First-principles data

NaCl-type aluminum arsenide by DFT-PBE -> DOS near EF (about ±0.2 eV) 0.418 states/eV per atom, Fermi-surface average of vF 7.333 10⁵ m/s, relative energy vs. the sphalerite-type polymorph 279.2 meV atom⁻¹
ordered Cd0.75Zn0.25S (space group P-43m), +1% biaxial strain in the (001) plane by PBE+D3 -> lowest ω_opt(Γ) (< 0 if imaginary) 50.83 cm^-1